Simulation summary

[DFT-PBEsol] 4H-SiC (space group P63mc), Al on Si's site, 4H polytype, hexagonal (h) Si site, charge -1: distance from Al to C (the 3 nearest C) = 1.97 Å, stretching force constant between Al and C (the 3 nearest C) = 9.1 eV/Å², distance from Al to C (the 4th nearest C) = 1.98 Å, stretching force constant between Al and C (the 4th nearest C) = 8.4 eV/Å²